Calculated properties

SbF₃ [P6₃/mmc] was studied in r2SCAN meta-GGA, where its electron effective mass m* equals 4.89 m0.

Ti5In4Ge [P4/mmm] was studied in r2SCAN meta-GGA, where its cell volume per atom equals 18.3 Å³ per atom.

Within DFT (PBEsol), SrCaNi₂O₄ [I4/mmm] is found to have a N(E) within ~0.2 eV of EF of 0.675 states/eV per atom, a spin polarisation in the vicinity of the Fermi level of -51.79 % and a maximum spin magnetic moment on a single atom of 0.309 Bohr magnetons.

MgIn₂S₃ [P3̄m1] was studied in PET-OMat-S (machine-learned potential), where its K0 equals 59 GPa.

MnFe3PdNi [Pm] was studied in DFT-LDA, where its N(E) within ~0.2 eV of EF equals 1.379 states/eV per atom, its spin polarisation in the vicinity of the Fermi level equals 13.86 % and its maximum spin magnetic moment on a single atom equals 2.343 Bohr magnetons.

CuSb [P2₁/m] (at 4 GPa) was studied in DFT (PBEsol), where its calculated Eg equals 0.00 eV.

CsHgInCl₆ [P312] was studied in DFT (PBEsol), where its ΔEf equals -1.21 eV atom⁻¹.

Co2P [I4/mmm] was studied in r2SCAN meta-GGA, where its ΔEf equals -0.47 eV atom⁻¹. When Co2P (Pnma) is measured, the formation enthalpy is -45 kcal/mol (298 K).

Within HSE06 hybrid DFT, CrCu2ZnN [P4/mmm] (-4.5% biaxial strain in the (001) plane, other dimensions held) is found to have a net spin moment of 0.62 μB per atom.

Within DFT (PBEsol), ZrGe [F4̄3m] is found to have a ΔEf of 0.30 eV atom⁻¹.

SrCaPd₂O₆ [Amm2] (-2.4% uniaxial strain along [010], other dimensions held) was studied in r2SCAN meta-GGA, where its mean nearest-neighbour (NN) spacing equals 2.081 Å, its shortest Pd–X distance (X in the first shell) equals 1.989 Å and its largest Pd–ligand distance in the first coordination shell equals 2.035 Å.

PdFe₆ [C2/m] was studied in r2SCAN meta-GGA, where its mean distance d_avg of the 12 nearest atoms from the Fe site equals 2.632 Å.

GeSb₄Se₇ [P3̄m1] (+0.5% uniaxial strain along [1-100]) was studied in SCAN+rVV10, where its E_strained − E_unstrained equals 0.129 meV atom⁻¹ and its applied uniaxial stress (σ > 0 for tension) equals 0.369 GPa.

Ta₇Mo [I4/mmm] (+1.5% biaxial strain in the (001) plane) was studied in DFT (PBEsol) (remark: doubtful), where its E_strained − E_unstrained equals 6.391 meV atom⁻¹.

PdTe [F4̄3m] was studied in r2SCAN meta-GGA, where its volumetric mass density equals 7.215 g cm⁻³, its mean nearest-neighbour (NN) spacing equals 2.596 Å, its a-axis length equals 5.995 Å and its minimum nearest-neighbour distance for Pd equals 2.596 Å. When PdTe (kotulskite, nickeline type, P63/mmc) is measured, the density is 9.18 g/cm³.

InB₂N₃ [P6₃/m] (at 1 GPa) was studied in r2SCAN meta-GGA, where its calculated Eg equals 2.33 eV.